According to DFT (LDA), C1 Fe2 O1 in R-3m (collinear AFM, moments changing sign from one (11-20) plane to the next) has a magnetic moment of 0.00 μB per atom.
According to DFT-r2SCAN, Fe1 Ni1 O6 Si2 in C2/c has a magnetic moment of 0.60 μB per atom.